HSE06 run on β-trisilicon tetranitride in P6₃/m, No. 176, mercury substitutional on silicon, charge -1, spin 1/2, about Cs symmetry, nucleus: Si with 4 N at 1.66 to 1.75 Å, 4.17 Å from the atom with the most spin, mean of 2 alike finished: N↑ − N↓ in the atom's Voronoi cell = 0.003 electrons, atomic d spin population ρ_d (PAW sphere) = 0.002 electrons
HSE06 run on theta-aluminum(III) oxide in C2/m, No. 12, silicon-silicon pair (Si(Al)–Si(Al)), charge -1, spin 1/2, on the Al site with 4 O at a mean 1.77 Å and the Al site with 6 O at a mean 1.93 Å, about Cs symmetry, nucleus: O with 3 Al at 1.77 to 1.82 Å, 3.25 Å from the atom with the most spin (remark: this charge is never the stable one) finished: PAW-sphere p spin population of the atom = 0.033 electrons
r2SCAN+rVV10 run on slab model of the monoclinic Hf₀.₅Zr₀.₅O₂ (-111) surface (P21/c, free-standing, 6 cation layers), Hf and Zr alternating plane by plane, bare surfaces, 1 Mg on Hf sites and 1 O vacancy per 44 Å² lateral cell, dopants in the middle layers (remark: not checked against measurements) finished: mean Δ bond vector, doped vs undoped, cation layer 1 from the surface, symmetrized over both faces = 0.06 Å, mean Δ bond vector, doped vs undoped, cation layer 2 from the surface, symmetrized over both faces = 0.08 Å, mean Δ bond vector, doped vs undoped, cation layer 3 from the surface, symmetrized over both faces = 0.23 Å
PBE0-D3(BJ)/SMD//B3LYP-D4 run on rupture of the Si-O bond between SiF₃ and OAl(OH)₃ in the monoanionic Al silicate cluster by HF in water, associative attack at 1 molar etchant, with 3 more water molecules included explicitly (remark: this method missed its lab check; includes the metal's uptake of water; the metal may hold too few waters; forms with a further bridge, which can be much lower, were left out) finished: Gibbs energy change ΔG for forming the prereaction complex from the separated reactants at 25 °C = -2.1 kJ/mol, relative Gibbs energy of TS1 (Si-F formation, 25 °C, separated reactants taken as zero) = 20.7 kJ/mol, ΔG for forming the first intermediate, an adduct, from the separate reactants at 25 °C = -9.0 kJ/mol, Gibbs energy ΔG at 25 °C of transition state 2 (2 hydrogen transfers) referenced to infinitely separated reactants = 3.6 kJ/mol, Gibbs free energy of the second intermediate (adduct) relative to the separated reactants at 25 °C = -0.4 kJ/mol, free-energy change at 25 °C on going from the isolated reactants to the third transition state (formation of the Si-O bond) = 15.7 kJ/mol
LAK on r2SCAN geometries run on amorphous mixed oxide of indium, gallium and zinc in the atomic proportions 10:1:1, Zn atom (bonded to 4 O; 3.68 Å from the defect) at an O vacancy holding two H (charge 0; as two H on metals; the missing O was bonded to 2 Ga and 1 Zn; nearest metals Ga at 1.6 Å, Ga at 2.1 Å, Zn at 2.1 Å, Ga at 3.2 Å and In at 3.5 Å) (remark: such values missed their lab check; a learned potential made the glass; includes a lasting rearrangement of the glass) finished: ⁶⁷Zn C_Q = 23.0 MHz
r2SCAN on HSE06 geometries run on monoclinic zirconium(IV) oxide, vacancy-germanium pair (V(O)–Ge(Zr)), charge -1, spin 1/2, on the O site with 3 Zr at a mean 2.09 Å, about C1 symmetry, nucleus: Zr with 6 O at 2.03 to 2.19 Å, 3.5 Å from the atom with the most spin (remark: the isotropic part lacks core polarization; in a test radical the isotropic part was over 25% off the all-electron value) finished: ⁹¹Zr dipolar hyperfine term T (A∥ = a_iso + 2T) = -4.66 MHz
LC-ωPBE-D3(BJ)/SMD//B3LYP-D4 run on aqueous-phase scission of the niobium–oxygen bond in NbO(OH)₂-ONbO(OH)₂ (a molecular model for Nb₂O₅) by HF, plus 3 explicit H2O, etchant conc. 1 M, route beginning with attachment of the incoming group to the metal (remark: this method missed its lab check; includes the metal's uptake of water; the metal may hold too few waters; forms with a further bridge, which can be much lower, were left out) finished: Gibbs energy change ΔG for forming the prereaction complex from the separated reactants at 25 °C = -22.8 kJ/mol, G(TS1) − G(separated reactants) for Nb–F bond formation with H transfer at 25 °C = -9.6 kJ/mol, intermediate free energy referenced to the free reactants (bond not yet broken, entering group other than water bonded to the metal, 25 °C) = -59.6 kJ/mol, G(TS2) − G(separated reactants) for the Nb–O bond-breaking step at 25 °C = -26.2 kJ/mol, Gibbs free energy of the product complex relative to the separated reactants at 25 °C = -37.4 kJ/mol
r2SCAN with HSE06 band edges run on rutile MgF2 in P42/mnm, interstitial Fe, in the growth that favours it most, with chemical potentials relative to the elements of 0 eV for Fe (remark: a lower state may be missing; an unsure finite-size correction; not checked against measurements) finished: E_form at the VBM (q = +3) = -9.02 eV, E_form at the VBM (q = +2) = -6.41 eV, formation energy ΔE_f with the Fermi level at the center of the bandgap = 3.06 eV
rev-vdW-DF2 run on the reaction SiH2I2* → SiH2I* + I* on Si-terminated TaSi2(10-12) precovered with 7.9 Br per nm², 1.53 nm² cell (remark: this method missed its lab check on clean surfaces' barriers; the layer has a lower arrangement that the search missed; the surface itself rearranges; the layer rearranges into a higher form than its reference, and a lower one may exist; may include a further rebuilding of the surface; only an estimate, as no saddle converged) finished: TS energy vs. gas-phase reactant = 2.07 eV
DD-RSH-CAM run on α-quartz germanium(IV) oxide, vanadium substitutional on germanium (remark: this method missed its lab check on levels) finished: zero-phonon energy for electron capture at a centre of charge +1 = 4.33 eV, Franck-Condon shift d_FC for capture of an electron by a center of charge +1 = 1.40 eV, mean phonon energy of the q → q − 1 electron-capture transition with q = +1 = 121 meV, Huang–Rhys factor (lower bound) for electron capture in the +1 charge state = 11.6, classical barrier for nonradiative electron capture in the +1 charge state = 1.53 eV, luminescence peak if a centre of charge +1 captures an electron radiatively = 2.93 eV
r2SCAN+rVV10 run on shorted capacitor of polar (Pca21) Hf0.5Zr0.5O2 (001) on Ti-ended TiN(111) and under Ir(111), 8 cation planes thick, ordered alloy, rock-salt TiN and fcc Ir strained to fit the film, abrupt single-domain model, polarization counted from cubic fluorite, polarized toward the top interface, at the interface that the polarization points away from (remark: not checked against measurements; the top electrode is strained by up to 6.9%) finished: areal density of contacts between oxygen in the film and titanium in the electrode = 22.7 per nm², smallest interatomic separation between film-side O and electrode-side Ti = 2.06 Å, average O–Ti contact length (O in the film, Ti in the electrode) = 2.15 Å, areal density of contacts between zirconium in the film and titanium in the electrode = 12.6 per nm², smallest interatomic separation between film-side Zr and electrode-side Ti = 2.97 Å, average Zr–Ti contact length (Zr in the film, Ti in the electrode) = 3.45 Å
DD-PBE0 on HSE06 geometries run on zinc-blende SiGe in F-43m, No. 216, tantalum substitutional on silicon, an ordered alloy, charge -1, spin 1, about Td symmetry, nucleus: Si with 4 Ge at 2.39 to 2.40 Å, 3.96 Å from the atom with the most spin, mean of 12 alike finished: N↑ − N↓ in the atom's Voronoi cell = 0.019 electrons